DFT results

With r2SCAN+rVV10, we obtain for Ag2CuPO4 in P-1 a density ρ of 6.04 g/cm³, an E_hull (compound itself excluded from the hull) of 38 meV per atom, a cohesive energy of 4.48 eV/atom and a density of states at the Fermi level of 0.08 per eV per atom.

Calculations on LaAlZrO5 in P21/c with r²SCAN yield a density ρ of 5.21 g/cm³, an E_hull (compound itself excluded from the hull) of 139 meV per atom and a cohesive energy of 6.95 eV/atom.

With r2SCAN+U, we obtain for NiCoScF7 in P-1 a density ρ of 4.05 g/cm³ and an E_hull (compound itself excluded from the hull) of 20 meV per atom.

With r2SCAN+rVV10, we obtain for BiGaZrO5 in P21/c a density ρ of 7.37 g/cm³, an E_hull (compound itself excluded from the hull) of 44 meV per atom and a cohesive energy of 5.71 eV/atom.

Calculations on CsRb2In6 in I4/mmm with r²SCAN yield a density ρ of 4.37 g/cm³, an E_hull (compound itself excluded from the hull) of 53 meV per atom, a cohesive energy of 2.07 eV/atom and a density of states at the Fermi level of 0.08 per eV per atom.

With r²SCAN, we obtain for Zr2MgYSrN5 in R3m, No. 160 a density ρ of 5.63 g/cm³, an E_hull (compound itself excluded from the hull) of 47 meV per atom and a cohesive energy of 5.91 eV/atom.

With r2SCAN+rVV10, we obtain for MoAl2Te4 in P21/m, No. 11 a density ρ of 4.77 g/cm³, an E_hull (compound itself excluded from the hull) of 54 meV per atom, a cohesive energy of 3.76 eV/atom and a density of states at the Fermi level of 0.21 per eV per atom.

Calculations on V4Ti8Sr11NaN24 in Cm, No. 8 with r²SCAN yield a density ρ of 4.66 g/cm³, an E_hull (compound itself excluded from the hull) of 44 meV per atom, a cohesive energy of 5.46 eV/atom and a density of states at the Fermi level of 0.05 per eV per atom.

Calculations on Sc6FeCu5O13 in P3m1, No. 156 with r2SCAN+U yield a density ρ of 4.47 g/cm³ and an E_hull (compound itself excluded from the hull) of 58 meV per atom.

With r²SCAN, we obtain for TaTiTbN4 in P4/nmm, No. 129 a density ρ of 8.56 g/cm³, an E_hull (compound itself excluded from the hull) of 75 meV per atom and a density of states at the Fermi level of 0.14 per eV per atom.

Calculations on Nb5FeO14 in P-1, No. 2 with r²SCAN yield a density ρ of 4.54 g/cm³, an E_hull (compound itself excluded from the hull) of 43 meV per atom and a cohesive energy of 6.53 eV/atom.

With r²SCAN, we obtain for Sn2Ru4TaLu in I41/amd, No. 141 a density ρ of 12.59 g/cm³, an E_hull (compound itself excluded from the hull) of -111 meV per atom, a cohesive energy of 6.03 eV/atom and a density of states at the Fermi level of 0.02 per eV per atom.

Calculations on Ga2ZrO3 in P-31m with r²SCAN yield a density ρ of 4.99 g/cm³, an E_hull (compound itself excluded from the hull) of 240 meV per atom, a cohesive energy of 5.54 eV/atom and a density of states at the Fermi level of 0.14 per eV per atom.

Calculations on Hg4Se3IF in P-43m, No. 215 with r2SCAN+rVV10 yield a density ρ of 7.61 g/cm³, an E_hull (compound itself excluded from the hull) of 85 meV per atom, a cohesive energy of 1.94 eV/atom and a density of states at the Fermi level of 0.00 per eV per atom.

With r²SCAN, we obtain for Ga3LaO3 in P-3, No. 147 a density ρ of 5.63 g/cm³, an E_hull (compound itself excluded from the hull) of 242 meV per atom, a cohesive energy of 4.87 eV/atom and a density of states at the Fermi level of 0.08 per eV per atom.

Calculations on In2B in C2/m, No. 12 with r²SCAN yield a density ρ of 6.42 g/cm³, a cohesive energy of 3.61 eV/atom and a density of states at the Fermi level of 0.31 per eV per atom.

With r²SCAN, we obtain for Fe3VScLu in P63mc, No. 186 a density ρ of 7.64 g/cm³, an E_hull (compound itself excluded from the hull) of 31 meV per atom, a cohesive energy of 4.59 eV/atom and a density of states at the Fermi level of 0.68 per eV per atom.

Calculations on CrTb6Te2 in P-62m, No. 189 with r²SCAN yield a density ρ of 8.33 g/cm³, an E_hull (compound itself excluded from the hull) of 28 meV per atom and a density of states at the Fermi level of 0.73 per eV per atom.

With r2SCAN+U, we obtain for Cr2VO5 in Cc a density ρ of 4.87 g/cm³ and an E_hull (compound itself excluded from the hull) of 21 meV per atom.

With r2SCAN+rVV10, we obtain for TeO2F2 in P21/c, No. 14 a density ρ of 5.32 g/cm³, an E_hull (compound itself excluded from the hull) of -2 meV per atom and a cohesive energy of 3.58 eV/atom.

Calculations on Sn2VO6B in P1, No. 1 with r2SCAN+rVV10 yield a density ρ of 4.93 g/cm³, an E_hull (compound itself excluded from the hull) of 317 meV per atom and a cohesive energy of 5.43 eV/atom.

With r²SCAN, we obtain for AlRu2Mn2Zr7O2 in Imm2, No. 44 a density ρ of 7.29 g/cm³, an E_hull (compound itself excluded from the hull) of 37 meV per atom, a cohesive energy of 6.00 eV/atom and a density of states at the Fermi level of 0.54 per eV per atom.

Calculations on Sn2SiO6 in P21212 with r²SCAN yield a density ρ of 6.35 g/cm³, an E_hull (compound itself excluded from the hull) of 53 meV per atom and a cohesive energy of 5.34 eV/atom.

With r2SCAN+rVV10, we obtain for SnMgRb2Te4 in I-42m, No. 121 a density ρ of 4.77 g/cm³, an E_hull (compound itself excluded from the hull) of -30 meV per atom and a cohesive energy of 3.02 eV/atom.

With r²SCAN, we obtain for BeCd4O5 in P1, No. 1 a density ρ of 7.09 g/cm³, an E_hull (compound itself excluded from the hull) of 150 meV per atom and a cohesive energy of 3.68 eV/atom.

With r2SCAN+rVV10, we obtain for MoV2O8 in P21/m, No. 11 a density ρ of 3.62 g/cm³, an E_hull (compound itself excluded from the hull) of 48 meV per atom and a cohesive energy of 5.82 eV/atom.

With r²SCAN, we obtain for Mg2Cu2O3 in P222, No. 16 a density ρ of 4.89 g/cm³, an E_hull (compound itself excluded from the hull) of 55 meV per atom and a cohesive energy of 4.68 eV/atom.

With r2SCAN+rVV10, we obtain for Mg4BAsSe4 in Pca21 (no spin) a density ρ of 4.23 g/cm³ and a cohesive energy of 3.80 eV/atom.

Calculations on ZrErSbO5 in C2221, No. 20 (spin-unpolarized) with r2SCAN+rVV10 yield a density ρ of 7.00 g/cm³.

With r²SCAN, we obtain for MgGa2O2 in P21/m a density ρ of 4.88 g/cm³, an E_hull (compound itself excluded from the hull) of 69 meV per atom, a cohesive energy of 4.45 eV/atom and a density of states at the Fermi level of 0.06 per eV per atom.

Calculations on In3Te4Br in C2 with r2SCAN+rVV10 yield a density ρ of 5.35 g/cm³, an E_hull (compound itself excluded from the hull) of 52 meV per atom and a cohesive energy of 2.90 eV/atom.

With r²SCAN, we obtain for SrCo2NbN3 in Cmc21 a density ρ of 5.30 g/cm³, an E_hull (compound itself excluded from the hull) of 285 meV per atom and a cohesive energy of 5.05 eV/atom.